bond-breaking step that turns adsorbed CH3CHCH into adsorbed CH2CHCH plus hydrogen adatom on Al/Co-terminated CoAl(110) by harmonic transition-state theory on RPBE//rev-vdW-DF2 (remark: may include the slab's own magnetism) → log10 of the forward rate constant in s⁻¹ (200 °C) 3.0, log10 of the forward rate constant in s⁻¹ (300 °C) 4.7, log10 of the forward rate constant in s⁻¹ (400 °C) 5.8, log10 of the backward rate constant in s⁻¹ (300 °C, per site at unit coverages) 4.8
gas-phase reaction HfF2(OH)⁻ → HfF2 + OH⁻ by ωB97M-V//ωB97X-D3(BJ) (remark: not checked against measurements; the spin-orbit correction may lower a closed shell slightly too much) → dissociation energy at 0 K 4.67 eV
bare monoclinic HfO2(-111), ordered monolayer of the carboxylic acid C13H10O2 (R-COOH → RCOO* + H*, R = biphenyl-4-yl, H* on a surface anion), 2.29 molecules per nm², 1 per cell by optB88-vdW on rev-vdW-DF2 geometries (remark: this kind of calculation missed its lab check; such changes were mostly too negative) → change in work function on coating (the step in the vacuum level, with no band bending) -1.56 eV
a 3-layer stack of α-In2Se3 (fourfold side down) in AbBcA CbBaC AbBcA stacking, sites lettered from the bottom, anions in capitals by DFT (LDA) (remark: not checked against measurements) → lattice constant (fixed at the lone layer's) 3.982 Å
gas-phase dissociative electron attachment e⁻ + Ti(allyl)Cl3 → TiCl3 + allyl⁻ by ωB97M-V//ωB97X-D3(BJ) (remark: not checked against measurements) → thermochemical threshold energy at 0 K 1.15 eV
hydroxylated α-quartz SiO2(0001) (9.7 geminal silanols/nm²), etch step (*O)SiF3 + COF2(g) → *OCOF + SiF4(g) (COF2 breaking the last Si-O back bond; once the site has reacted with 1 HF), cell area 1.44 nm² by r2SCAN+rVV10 → highest occupied level of the slab (before the step, relative to vacuum) -8.18 eV, lowest unoccupied level of the slab (before the step, relative to vacuum) -1.92 eV, change in the cell's outward dipole (at the transition state, from the surface before the step) -0.30 e Å
Ti at the Σ7 symmetric tilt GB with (321) boundary plane and [-111] rotation axis in fcc Ir, A = 0.83 nm² per solute by DFT-PBEsol (remark: only its sign in r2SCAN was checked against measurements) → Rice-Wang change in the work of separation per solute atom (negative if embrittling) (solute left where the cleavage finds it) 0.24 eV
the third transition state in the aqueous cleavage of the Si-N bond of Si(NH2)(OH)2-NH2 (a cluster model of silicon nitride) by OH⁻, 3 further explicit waters, etchant at 1 mol/L, associative path; at this point: H transfer by ωB97M-V/SMD//B3LYP-D4 → Si-N Wiberg bond order (bond to the leaving group) 0.79, intrinsic atomic orbital charge on the central Si 1.79 e, intrinsic atomic orbital charge on the leaving N -1.05 e
one Pd atom filling a single Ni vacancy 0.5 Å beneath the Ni/Si-terminated (111) facet of NiSi, indexed with b < a < c by BEEF-vdW on rescaled rev-vdW-DF2 geometries (remark: the same calculation in rev-vdW-DF2 missed its lab check on pure metals) → substitution energy (Pd taken from solid Pd, Ni returned to ferromagnetic solid Ni) -0.10 eV, segregation energy (from the like site 4.0 Å deep, negative if this site is favored) -0.43 eV
intermediate in the aqueous cleavage of the Si-Si bond of Si(OH)3-SiH3 (a cluster model of silicon) by water, 4 further explicit waters, in pure water, associative path; at this point: adduct by ωB97M-V/SMD//B3LYP-D4 → Si-Si Wiberg bond order (bond to the leaving group) 0.89, intrinsic atomic orbital charge on the central Si 1.51 e, intrinsic atomic orbital charge on the leaving Si 0.30 e
gas-phase reaction SiHCl3 → SiCl2 + HCl by RPBE//PBE0-D3(BJ) (remark: not checked against measurements) → reaction enthalpy at 298 K 191.6 kJ/mol
gas-phase protolysis CoCp(CO)2 + HCOOH → Co(HCOO)(CO)2 + CpH by ωB97X-D3(BJ) → Co-C distance (reacting bond in the first reactant) 2.06 Å, Co-C Mayer bond order (reacting bond in the first reactant) 2.08, Hirshfeld charge on the Co in the first reactant 0.00 e, H-O distance (reacting bond in the second reactant) 0.97 Å, H-O Mayer bond order (reacting bond in the second reactant) 0.95
reaction CH* → C* + H* on Si-terminated C54-TiSi2(111) by harmonic transition-state theory on rev-vdW-DF2 (remark: this method missed its lab check on barriers; the surface itself rearranges) → log10 of the backward rate constant in s⁻¹ (300 °C, per site at unit coverages) 5.2
neutral Mg atom interacting with a neutral Br atom in vacuum, lowest-energy electronic solution found, classical scattering integral over the repulsive part of the pair potential, energy as ECM by scalar-relativistic MP2 (remark: not checked against measurements) → momentum-transfer cross section (at 100 eV) 3.35 Å²
InGaZnO4 (P2/m), interstitial N, Ga and Zn ordered in rows, charge +2, spin 1/2, about Cs symmetry, nucleus: In with 6 O at 2.10 to 2.39 Å, 3.07 Å from the atom with the most spin, mean of 2 alike by r2SCAN on HSE06 geometries (remark: the sign means little, as η is near 1) → quadrupole coupling eQVzz/h of ¹¹⁵In 186 MHz
electron-impact ion-pair formation from gas-phase ZnCl2(NH3) giving ZnCl(NH3)⁺ and Cl⁻ by r2SCAN-D4//ωB97X-D3(BJ) (remark: not checked against measurements) → thermochemical threshold energy at 0 K 7.25 eV
clean TiN(100), reaction Ru(EtCp)2 → C14H17Ru* + H* (by C-H scission, on the surface's metal atoms; Ru(EtCp)2 = bis(ethylcyclopentadienyl)ruthenium) at a full inhibitor layer of N,N-dimethylaniline (bound by PhNMe2 → C8H10N* + ½ H2; 2.2 per nm²), less one molecule per cell,, surface cell area 1.78 nm² by optB88-vdW//r2SCAN+rVV10 (remark: not checked against measurements; a higher saddle may lie on the way; an unconfirmed saddle; its electronic state is in doubt) → transition-state energy (relative to the separated reactants) 1.14 eV, activation barrier (from the adsorbed state) 2.72 eV, shift of the transition-state energy by the inhibitor (inhibited less uninhibited surface, each at its best site) 0.93 eV
MoN (Pnma), Ag on Mo's site by RPBE on r2SCAN geometries (remark: not checked against measurements; the perfect host can distort, which makes this less sure) → solution energy (against bulk Ag and bulk Mo) 3.54 eV
gas-phase formation of the bare Cr⁺ ion via e⁻ + Cr(OH) → Cr⁺ + OH + 2e⁻ by r2SCAN-D4//ωB97X-D3(BJ) (remark: not checked against measurements) → thermochemical threshold energy at 0 K 10.98 eV
zincite (ZnO), Mn atom occupying a Zn lattice site, charge +2, spin 3/2, about Cs symmetry, nucleus: Zn with 4 O at 1.94 to 2.13 Å, 3.28 Å from the atom with the most spin, mean of 3 alike by PBEsol on HSE06 geometries → quadrupole coupling eQVzz/h of ⁶⁷Zn 26.1 MHz, net spin on the atom (in its Voronoi cell) 0.006 electrons
Ta(CO)4* decomposition to Ta(CO)3* and CO* over the N-terminated (10-11) facet of epsilon-TaN by RPBE//rev-vdW-DF2 → activation barrier from the adsorbed reactant 0.48 eV
gas-phase dissociative electron attachment e⁻ + Sn(OEt) → Sn⁻ + OEt by r2SCAN-D4//ωB97X-D3(BJ) (remark: not checked against measurements; a structure keeps a stray imaginary mode) → thermochemical threshold energy at 0 K 1.68 eV
amorphous Si42C10O64 cell representing H-free SiOC with 9 at.% C, reaction Si-O + H2O → Si-OH + H-O of one molecule with one Si-O bond, one representative site, d(Si–O) = 1.61 Å, ∠Si–O–Si = 129°, attacked Si bound to 4 O, leaving O to 2 Si by PBE0-D3(BJ) on r2SCAN+rVV10 geometries (remark: barely checked against measurements; the glass is a bond-switching model; probably about 0.2 eV too low, to judge by coupled cluster on molecules; the attacked bond doesn't fully break) → transition-state energy (relative to the free gas and the empty glass) 1.39 eV, activation barrier (from the molecule's lowest state beside the bond) 1.79 eV
HfZrO4 (Pc), vacancy of Hf, polar orthorhombic phase, Hf and Zr in alternate (001) planes, charge -1, spin 1/2, about C1 symmetry, nucleus: Zr with 7 O at 1.98 to 2.29 Å, 4.63 Å from the atom with the most spin by r2SCAN on HSE06 geometries (remark: the state is in doubt; the isotropic part lacks core polarization; in a test radical the isotropic part was over 25% off the all-electron value) → axial ⁹¹Zr hyperfine coupling b (A∥ = a + 2b) -0.94 MHz